First-principles data

Compound; Space group; System; Method; Remark; Result
zinc blende GaP; -; Ti_Ga center, charge +1, atom: Ga with 4 P at 2.35 to 2.39 Å, 3.9 Å from the defect; r²SCAN; -; "Bader charge of Ga (ground state) 0.80 e; change in the Bader charge of Ga (from the perfect crystal) 0.00 e"
O diffusion along the Σ7 (321)[-111] symmetric tilt grain boundary in fcc Ir; -; -; PBEsol; the same calculation in r2SCAN missed its lab check; "migration barrier of the interstitial O (along [-111]) 0.72 eV; migration barrier of the interstitial O (along [1-45]) 1.27 eV"
InGaZnO4 (amorphous, low density, 5.53 g/cm³); -; "O atom (bonded to 1 In and 2 Ga; 3.24 Å from the defect) at an O vacancy (charge 0; the missing O was bonded to 2 In and 2 Ga; nearest metals Ga at 1.8 Å, In at 1.9 Å, Ga at 2.4 Å, In at 2.6 Å and Ga at 3.4 Å)"; r²SCAN; "such values missed their lab check; a learned potential made the glass"; "quadrupole coupling C_Q of ¹⁷O 6.07 MHz; field-gradient asymmetry η 0.22"
RuSi; Pm-3m; Rh_Ru center; optB86b-vdW on r2SCAN geometries; not checked against measurements; solution energy (against bulk Rh and bulk Ru) 0.20 eV
Nb; Im-3m; stretched along [111], otherwise unconstrained; r²SCAN; -; "volume change (at 10% tensile strain) 1.6 %; volume change (at 12.5% tensile strain) 2.6 %; volume change (at 15% tensile strain) 3.7 %; volume change (at 17.5% tensile strain) 4.8 %; volume change (at 20% tensile strain) 6.0 %; volume change (at 22.5% tensile strain) 7.3 %"
amorphous oxide of In and Zn in the atomic ratio 1:1; -; O atom (bonded to 3 In and 1 Zn at 1.90 to 2.28 Å), quenched structure 5, no defects; HSE06 on r2SCAN geometries; "such values missed their lab check; a learned potential made the glass"; quadrupole coupling C_Q of ¹⁷O -2.19 MHz
c-Si; -; Te_Si-Ga_Si associate, N↑ − N↓ equivalent to 0 μB at q = +1 and 1 μB at q = 0; DD-r2SCAN; depends on the cell's size; "mass-weighted displacement ΔQ between the charge states (+1/0) 0.78 amu^½ Å; largest displacement of an atom between the charge states (+1/0) 0.04 Å"
amorphous In-Ga oxide (In:Ga = 1:5); -; O atom (of those within 4 Å) whose 1s level changes most at an O vacancy (charge +2); r2SCAN ΔSCF; "not checked against measurements; a learned potential made the glass; without the cell's charged background, about 0.2 eV higher per unit of positive charge; some sites aren't minima in HSE06; most sites include a lasting rearrangement of the glass"; core-level O 1s binding-energy shift (relative to its element's mean in the defect-free film, mean over the 6 sites where it's bonded to 1 In and 2 Ga) 0.25 eV
Ru in place of Sc at the Al3Sc(111)/2L graphene coincidence interface; -; solute substituted into the most highly compressed Sc site, one per 0.87 nm², 3:16 surface cells matched, rotation angle 30°, graphene strains 1.8% and 1.8%; r2SCAN+rVV10; "not checked against measurements; an idealized interface, with no sites tried inside the graphene"; segregation energy from a substitutional site in bulk Al3Sc (negative if bound) -0.78 eV
dissociation of adsorbed HCOOH into CHOH* and O* on Ru(0001) bearing 1.3 2,4-dimethylpentadienyl per nm²; -; 1.59 nm² cell, dmpd: 2,4-dimethylpentadienyl; harmonic transition-state theory on optB88-vdW//rev-vdW-DF2; "the same calculation in rev-vdW-DF2 missed its lab check on clean surfaces' barriers; any barrier to entering the layer is left out"; log10 of the reaction probability per collision from the gas (300 °C, if the layer doesn't block it) -2.6
cleavage of the Si–N bond in the cluster model Si(OSiH3)2(NH2)–NHSiH3 of silicon oxynitride by OH⁻ and N(CH3)4⁺ in water; -; explicit solvation by 3 extra waters, 1 molar etchant in preassociated form, associative channel; LC-ωPBE-D3(BJ)/SMD//B3LYP-D4; "this method missed its lab check; the change with temperature is unreliable; probably overstates the barrier, as another protonated group would leave first; ωB97M-V's Si-N barriers are far below those from measured etch rates"; log10 of the Eyring rate per bond in s⁻¹ (80 °C, 1 mol/L of preassociated etchant) 4.2
CH3CCH3* → CH3CCH2* + H* on the Al-terminated NiAl(100) surface; -; -; harmonic transition-state theory on optB88-vdW//rev-vdW-DF2; the same calculation in rev-vdW-DF2 missed its lab check on barriers; "log10 of the forward rate constant in s⁻¹ (200 °C) 4.4; log10 of the forward rate constant in s⁻¹ (300 °C) 5.9; log10 of the forward rate constant in s⁻¹ (400 °C) 7.0; log10 of the backward rate constant in s⁻¹ (300 °C, per site at unit coverages) 1.6"